Crystal & Space group & Theory & Average volume per atom [Å³/atom] \\
\hline
LiPbMoF6 & P-31c & r2SCAN+U & 14.7 \\
AgSY₂ & No. 63 & r2SCAN & 23.1 \\
I₆NaPb₂Rb & No. 146 & r2SCAN+rVV10 & 44.1 \\
BiCLa₂Y & No. 123 & r2SCAN+rVV10 & 26.7 \\
Er₃Fe₂Ge₃ & No. 63 & r2SCAN & 19.1 \\
S₄Sb₂Sr & No. 14 & r2SCAN+rVV10 & 25.2 \\
PdTiZn₆ & No. 38 & r2SCAN & 14.3 \\
Hf3Cu2Zn3 & P-62m & r2SCAN & 16.7 \\